FeIr₂ intermetallic in P3̄m1 was studied in r²SCAN, where its mean atomic volume equals 13.6 A^3/atom.